When an O atom (bonded to 1 In and 2 Ga; 3.12 Å from the defect) at interstitial H (charge +1; as a hydroxyl; nearest metals Ga at 2.5 Å, In at 2.7 Å, Zn at 2.8 Å, Ga at 3.1 Å and In at 3.1 Å) in amorphous oxide with a metal composition of In:Ga:Zn = 3:2:1 is calculated with HSE06 on r²SCAN geometries (remark: such values missed their lab check; a learned potential made the glass; includes a lasting rearrangement of the glass), the ¹⁷O NMR quadrupolar coupling parameter C_Q is 4.01 MHz. We ran r²SCAN with semicore states on an O atom (bonded to 2 Ga and 1 Zn at 1.82 to 2.03 Å) in a-Ga-Zn-O (cation ratio Ga:Zn = 5:1) (no defects, quench #8) (remark: such values missed their lab check; a learned potential made the glass) and found that its ¹⁷O NMR quadrupolar coupling parameter C_Q is 5.78 MHz. We ran LAK on r²SCAN geometries on an O atom (bonded to 2 In and 1 Ga; 3.89 Å from the defect) at interstitial H (charge +1; as a hydroxyl; nearest metals Zn at 2.3 Å, In at 2.6 Å, Ga at 2.8 Å, Zn at 2.9 Å and Ga at 2.9 Å) in amorphous oxide with a metal composition of In:Ga:Zn = 1:3:2 (remark: such values missed their lab check; a learned potential made the glass; includes a lasting rearrangement of the glass) and found that its ¹⁷O NMR quadrupolar coupling parameter C_Q is 5.08 MHz. We ran r²SCAN with semicore states on an O atom (bonded to 3 In at 2.06 to 2.14 Å) in a-In-Ga-O (cation ratio In:Ga = 3:1) (no defects, quench #7) (remark: such values missed their lab check; a learned potential made the glass) and found that its ¹⁷O NMR quadrupolar coupling parameter C_Q is 4.43 MHz.